Simulation summary

According to r2SCAN+rVV10, a wurtzite Al$_{0.86}$B$_{0.14}$N(0001) film sandwiched between two W(111) electrodes under short-circuit boundary conditions (8 cation planes thick, ordered alloy with zigzag chains of the rarer cation, bcc W strained to fit the film, abrupt single-domain model, at the interface that the polarization points toward) (remark: not checked against measurements; the film reconstructed here) has an areal density of Al(film)–W(electrode) contacts of 25.1 per nm², a shortest distance from a film aluminum atom to an electrode tungsten atom of 2.59 Å and a mean interfacial bond length between film Al and electrode W of 2.89 Å.